Computed values

ZrTaC in C2/m
functional: DFT-r2SCAN
occupation n_4d per Zr atom: 3.0
DOS-weighted average of E − EF over occupied Zr 4d states: -2.10 eV
occupation n_5d per Ta atom: 3.8
DOS-weighted average of E − EF over occupied Ta 5d states: -2.50 eV
occupation n_2p per C atom: 3.3
DOS-weighted average of E − EF over occupied C 2p states: -3.86 eV

Ca₂Pd in I4/mcm
functional: DFT-r2SCAN
occupation n_4d per Pd atom: 9.7
DOS-weighted average of E − EF over occupied Pd 4d states: -3.03 eV

La₈Bi₅Sb in I4̄
functional: r²SCAN+rVV10
occupation n_6p per Bi atom: 3.6
DOS-weighted average of E − EF over occupied Bi 6p states: -2.51 eV
occupation n_5s per Sb atom: 1.5
DOS-weighted average of E − EF over occupied Sb 5s states: -9.38 eV
occupation n_5p per Sb atom: 3.6
DOS-weighted average of E − EF over occupied Sb 5p states: -2.65 eV

Mg₂Zr in C2/m
functional: DFT-r2SCAN
occupation n_4d per Zr atom: 3.5
DOS-weighted average of E − EF over occupied Zr 4d states: -1.15 eV